GGA-PBEsol predicts that the band of the O-H stretch of OH bonded to Si (2 modes per cell) at the reacting site before the step O-H* + SiMe3(NEt2) → O-SiMe2(NEt2)* + CH4 on amorphous SiO2 with 4.1 OH per nm² (1.5 nm² cell) (remark: not checked against measurements; one small patch, and a learned potential made the glass; rough, from few k-points) has an infrared intensity (per cell, summed over both in-plane directions) of 160 km/mol.